DFT results

Formula  Space group  Case  Functional  Remark  Result
AlB2-type VB₂  -  neutral missing vanadium atom (Va_V), 24-atom supercell  r2SCAN meta-GGA  -  density of states within about 0.4 eV of the Fermi energy 0.306 states/eV per atom
rock-salt ScAs  No. 225  neutral antisite scandium on the arsenic sublattice (ScAs), 32-atom supercell  DFT-LDA  -  density of states within about 0.4 eV of the Fermi energy 0.342 states/eV per atom
TaMoCo6  P-6m2  -  GGA-PBE  -  density of states within about 0.4 eV of the Fermi energy 0.955 states/eV per atom
InAg₄Mg₃  No. 166  copper incorporated on the silver sublattice (CuAg) (14-fold site), substituted fraction x = 1/16  GGA-PBEsol  -  density of states within about 0.4 eV of the Fermi energy 0.261 states/eV per atom
Ga3NAs2  P3m1  -  GGA-PBE  -  density of states within about 0.4 eV of the Fermi energy 0.089 states/eV per atom
MoW₃Si₈  No. 10  germanium incorporated on the silicon sublattice (GeSi) (site 4 of 4), substituted fraction x = 1/16  r²SCAN+rVV10  -  density of states within about 0.4 eV of the Fermi energy 0.104 states/eV per atom
Ni₃Pt₄  No. 8  silver incorporated on the nickel sublattice (AgNi) (site 2 of 3), x_Ag = 16.7%  GGA-PBE  -  density of states within about 0.4 eV of the Fermi energy 1.361 states/eV per atom; spin polarization around the Fermi energy -37.21 %; total magnetic moment per cell 5.063 Bohr magnetons; largest local spin magnetic moment μ_spin 0.723 Bohr magnetons
CuIn2O4  Fd-3m  neutral O interstitial, 28-atom cell  r2SCAN meta-GGA  doubtful  density of states within about 0.4 eV of the Fermi energy 0.209 states/eV per atom; spin polarization around the Fermi energy -69.86 %; total magnetic moment per cell 1.994 Bohr magnetons; largest local spin magnetic moment μ_spin 0.668 Bohr magnetons